Computed values

D022 niobium trialuminide (I4/mmm, tetragonal), D0₂₂ phase by r²SCAN + Boltzmann transport (remark: this method missed its lab check) → phonon-limited resistivity at 295 K (along a) 24.3 μΩ cm, phonon-limited resistivity at 295 K (along c) 21.1 μΩ cm, phonon-limited resistivity at 295 K (averaged over directions) 23.1 μΩ cm
amorphous gallium-zinc oxide (2:1 Ga:Zn), O vacancy holding one H (charge 0; as H on metal; the missing O was bonded to 3 Ga; nearest metals Ga at 1.6 Å, Ga at 1.9 Å, Ga at 2.1 Å, Ga at 3.6 Å and Ga at 3.6 Å) by DFT (r2SCAN) (remark: not checked against measurements; a learned potential made the glass; this form is never the stable one in HSE06) → standard deviation of the whole ESR pattern from In, Ga and H hyperfine splittings 71.2 mT, standard deviation of the whole ESR pattern from In, Ga and H hyperfine splittings (without the nucleus that adds most) 47.3 mT, participation ratio of the spin (as a share of a cell of about 170 atoms) 0.049
clean W(110), reaction HfCp(NMe2)3 → C11H22HfN3* + H* (by C-H scission; HfCp(NMe2)3 = (cyclopentadienyl)tris(dimethylamido)hafnium) at a full inhibitor layer of 1-hexyne (bound by BuCCH → C6H9* + ½ H2; 5.4 per nm²), 1.48 nm² periodic slab model by optB88-vdW//r²SCAN+rVV10 (remark: not checked against measurements; from a constrained structure, not a true saddle) → transition-state energy (relative to the separated reactants) 4.66 eV, activation barrier (from the adsorbed state) 5.49 eV, shift of the transition-state energy by the inhibitor (inhibited less uninhibited surface, each at its best site) 7.18 eV
gas-phase ion-pair formation e⁻ + SiMe3(OAc) → SiMe3⁺ + OAc⁻ + e⁻ by r²SCAN-D4//ωB97X-D3(BJ) (remark: not checked against measurements) → thermochemical threshold energy at 0 K 8.22 eV
vacancy-compensated Sc-doped Pca2₁ HfO2, Sc on 6.25% of cation sites and vacancies on 1.56% of O sites, (111) thin film under +3% biaxial strain, one quasirandom Hf30Sc2O63 supercell by r²SCAN+rVV10 → effective coordination number of Sc 5.9, mean bond length of Sc 2.138 Å, effective coordination number of Hf 6.5, mean bond length of Hf 2.137 Å, effective coordination number of O 3.3, mean bond length of O 2.139 Å
wz-AlN:B (25 at.% of cations) with B in unbroken [0001] columns, relaxed lattice, Al36B12N48 simulation cell by r²SCAN+rVV10 → effective coordination number of Al 4.0, mean bond length of Al 1.872 Å, effective coordination number of B 3.8, mean bond length of B 1.633 Å, effective coordination number of N 3.5, mean bond length of N 1.777 Å
the gas-phase dissociative electron attachment e⁻ + Ti(OiPr) → Ti + OiPr⁻ by ωB97M-V//ωB97X-D3(BJ) (remark: not checked against measurements; a ground state's spin is unsure) → thermochemical threshold energy at 0 K 2.15 eV
clean TiN (100) facet, reaction MoF6 → MoF5* + F* at a full inhibitor layer of aniline (bound by aniline → C6H6N* + ½ H2; 4.5 per nm²), 10 Pa gas pressure, 1.78 nm² cell by transition-state theory on rev-vdW-DF2//r²SCAN+rVV10 (remark: not checked against measurements; from a constrained structure, not a true saddle; the adsorbed precursor is ionized, so this holds only at about one per cell; the rate leaves out the wait in a deeper state, so may be far too fast; the top may be a constrained point on the way into the layer; with estimated vibrations) → log10 of the net rate per site in s⁻¹, ignoring competing reactions (250 °C) -8.7, log10 of the net rate per site in s⁻¹, ignoring competing reactions (400 °C) -6.6, log10 of the net rate per site in s⁻¹, ignoring competing reactions (550 °C) -5.9
TiOsGe (Ima2), r2SCAN structure, axes c < a < b by hybrid DFT (HSE06) → ballistic conductance per area (across the (111) plane) 0.133 ×10¹⁵ S/m²
CH3CH2CH2CH/Ir(111) adsorption system by optB88-vdW//rev-vdW-DF2 (remark: the same calculation in rev-vdW-DF2 missed its lab check) → formation energy (against CH4(g) and H2(g)) 2.15 eV
gas-phase reaction TaI5 + H2O → TaI4(OH) + HI by CCSD(T)//PBE0-D3(BJ) (remark: not checked against measurements) → reaction enthalpy at 298 K -5.4 kJ/mol
C on Se's site in free-standing monolayer GeSe (puckered) by r²SCAN+rVV10 (remark: a lower bound, as the guest's own compounds aren't counted; not checked against measurements) → formation energy when neutral (Ge-rich, with C from graphite) 3.65 eV, formation energy when neutral (Se-rich, with C from graphite) 3.82 eV
clean Mo(110) surface versus an a-SiO2 surface with 4.1 OH groups per nm², initial uptake of bis(tert-butylimido)bis(dimethylamido)molybdenum after the inhibitor pyridine (100 Pa; a full layer wherever it stays), precursor pressure of 10 Pa by transition-state theory on optB88-vdW//r²SCAN+rVV10 (no better than guessing on published processes) (remark: r2SCAN+rVV10 missed its lab check on sticking probabilities; first steps on ideal surfaces, not a film's selectivity; one patch of a glass that a learned potential made; the slab has a lower form; this approach missed its lab check on selectivity; uptake on Mo(110) may be too low; uptake on SiO2 may be too high) → log10 of the uptake rate on Mo(110) over that on SiO2 (150 °C) -52.6, log10 of the uptake rate on Mo(110) over that on SiO2 (250 °C) -44.7, log10 of the uptake rate on Mo(110) over that on SiO2 (350 °C) -39.3
germanium (Fd-3m, cubic), one-dimensional strain normal to (100), laterally clamped by DFT (r2SCAN) → stiffness of the softest long-wavelength acoustic wave (at 27% tensile strain) 12.0 GPa
Hf(NEt2)4 adsorbed on 4H-SiC(0001), with one OH on each top Si atom, coverage 0.56 per nm², intact by HSE06-D3//r²SCAN+rVV10 (remark: not checked against measurements; an idealized termination) → adsorption energy (negative if bound) -0.95 eV
splitting of chemisorbed SiHF2 into adsorbed SiF2 and a hydrogen adatom on Si-terminated MoSi2(112) with the tetragonal structure by harmonic transition-state theory on optB88-vdW//rev-vdW-DF2 (remark: the same calculation in rev-vdW-DF2 missed its lab check on barriers; no saddle, as the path falls straight to the products) → log10 of the forward rate constant in s⁻¹ (200 °C) 7.5, log10 of the forward rate constant in s⁻¹ (300 °C) 8.3, log10 of the forward rate constant in s⁻¹ (400 °C) 8.8, log10 of the backward rate constant in s⁻¹ (300 °C, per site at unit coverages) 7.6
the gas-phase dissociative ionization e⁻ + RhH(chd) → Rh(chd)⁺ + H + 2 e⁻, chd: 1,3-cyclohexadiene by B2GP-PLYP-D3(BJ)//ωB97X-D3(BJ) (remark: not checked against measurements) → thermochemical threshold energy at 0 K 8.68 eV
aqueous half-reaction [RuO2(OH)(H2O)2]⁺ + H2O + 2 H⁺ + 2 e⁻ ⇌ [Ru(OH)3(H2O)3]⁺ by r²SCAN-D4/SMD//B3LYP-D4 with 12 explicit outer waters (remark: the method's mean absolute error on like measurements is 0.30 V; a closed shell was kept, though an open one is lower) → standard reduction potential vs SHE 0.96 V
gas-phase reaction MoO2Br2 + Si(OH)(NH2)3 → MoO(OSi(NH2)3)(OH)Br2, second reactant: a molecular model of a silanol on nitride; surface modeled: silicon nitride by r²SCAN-D4//ωB97X-D3(BJ) (remark: not checked against measurements; another of the model's groups binds in the highest saddle, which may lie too low; part of the path wasn't followed, so the barrier may be higher) → activation enthalpy at 298 K (from separated reactants, singlet path) 3.8 kJ/mol
gaseous PO2Cl⁺, doublet, cation of: chlorodioxophosphorus by ωB97X-D3(BJ) → highest Hirshfeld spin population on one O atom 0.82, Hirshfeld spin population on the Cl atom 0.08
amorphous indium-gallium oxide (1:1 In:Ga), In atom (bonded to 6 O at 2.07 to 2.51 Å), defect-free quenched configuration #2 by LAK on r²SCAN geometries (remark: such values missed their lab check, which had only other elements; a learned potential made the glass) → quadrupole coupling C_Q of ¹¹⁵In 261 MHz
Be–Be pair (neutral atoms, isolated), lowest-energy electronic solution found, vs. two non-interacting atoms by scalar-relativistic CCSD(T) (remark: not checked against measurements) → interaction energy (0.25 Å apart) 331.0 eV, interaction energy (0.3 Å apart) 230.2 eV, interaction energy (0.35 Å apart) 164.2 eV, interaction energy (0.4 Å apart) 119.9 eV, interaction energy (0.45 Å apart) 89.67 eV, interaction energy (0.5 Å apart) 68.68 eV
antipolar orthorhombic (Pbca) Hf0.5Zr0.5O2 with Mg on 3.12% of the cation sites and compensating vacancies on 1.56% of the O sites, clamped to the polar phase's (111) plane at -2% biaxial strain, in its own lowest orientation, one quasi-random Zr16Hf15MgO63 cell by DFT (PBEsol) (remark: not checked against measurements) → shortest edge of the pseudocubic cell 4.980 Å, middle edge of the pseudocubic cell 5.037 Å, longest edge of the pseudocubic cell 5.193 Å
amorphous InGaZnO4 (a-InGaZnO4), O atom (bonded to 1 In and 2 Ga; 2.02 Å from the defect) at an O vacancy (charge +2; the missing O was bonded to 1 In, 2 Ga and 1 Zn; nearest metals Ga at 2.2 Å, Ga at 2.2 Å, In at 2.3 Å, Zn at 2.7 Å and In at 3.3 Å) by LAK on r²SCAN geometries (remark: such values missed their lab check; a learned potential made the glass) → quadrupole coupling C_Q of ¹⁷O 4.38 MHz
Ti in place of Zn at the 180° domain wall on (21-30) in wurtzite ZnO, an IDB* with a kink every 2½ cells, whose step moves those kinks, charge +2, one defect per 89 Å² of wall by LDA on r²SCAN+rVV10 geometries (remark: not checked against measurements; uncorrected for its images' field, which can attract the wall) → binding energy to the wall (positive if they attract) 0.146 eV, size of its energy difference between the two domains 0.000 eV
gas-phase reaction Hf(OiPr)4 → HfH(OiPr)3 + Me2CO by r²SCAN-D4//PBE0-D3(BJ) (remark: not checked against measurements; the saddle lies below the separated products) → activation enthalpy at 298 K (one step) 174.8 kJ/mol
Al[CH3CH(CH2)CH3]2Cl adsorbate on the Al-terminated Al3Ta(110) slab by rev-vdW-DF2 (remark: a pose with a barely broken bond is lower; some starts fell apart, so it may be short-lived) → shortest bond from adsorbate Al to surface Al 2.67 Å, shortest bond from adsorbate Al to surface Ta 2.78 Å, shortest bond from adsorbate C to surface Al 2.15 Å, shortest bond from adsorbate Cl to surface Al 2.38 Å, longest Al-C bond length within the adsorbate 2.44 Å, longest C-C bond length within the adsorbate 1.54 Å
cassiterite (tin dioxide), Ga_Sn center, ground-state structure at each charge state q by HSEsol (remark: not checked against measurements) → relaxation volume (charge 0) -3.3 Å³
polar orthorhombic (Pca21) ZrO2 with Y on 6.25% of the cation sites and Ta on 6.25% of the cation sites, (001) film at 0% biaxial strain, one quasi-random Zr28Y2Ta2O64 cell, uniform polarization reversal through the tetragonal structure by DFT (r2SCAN) (remark: the same calculation in r2SCAN+rVV10 missed its lab check; probably an upper bound; real films switch at far lower fields) → intrinsic coercive field from the path's steepest slope (forward) 10.6 MV/cm, intrinsic coercive field from the path's steepest slope (backward) 8.3 MV/cm
gaseous HfHF3⁺, doublet, cation of: trifluorohydridohafnium by ωB97X-D3(BJ) → Hirshfeld charge on the Hf atom 1.34 e, Hirshfeld charge on the H atom 0.22 e, Hirshfeld charge on each F atom -0.19 e, Hirshfeld spin population on the Hf atom 0.24, Hirshfeld spin population on the H atom 0.76, Hirshfeld spin population on each F atom 0.00
amorphous indium gallium zinc oxide with an atomic ratio of In:Ga:Zn = 1:4:1, Ga atom (bonded to 5 O; 3.09 Å from the defect) at an O vacancy holding one H (charge -1; as H on metal; the missing O was bonded to 1 In and 2 Ga; nearest metals Ga at 1.7 Å, In at 1.8 Å, Ga at 2.3 Å, Ga at 3.2 Å and Ga at 3.3 Å) by DFT (r2SCAN) (remark: such values missed their lab check; a learned potential made the glass; metals trap two of the electrons, and in HSE06 such forms are almost never as stable as charge +1) → quadrupole coupling C_Q of ⁷¹Ga -18.7 MHz, field-gradient asymmetry η 0.14
bilayer MoSe2 (0° twist, sliding from AbA BcB to AbA CaC), P_⊥ = 0.5 GPa, sites bottom → top, anions uppercase by rev-vdW-DF2 (remark: the same calculation in r2SCAN+rVV10 missed its lab check; sensitive to the choice of valence shells) → width of a shear domain wall (Frenkel-Kontorova model) 3.39 nm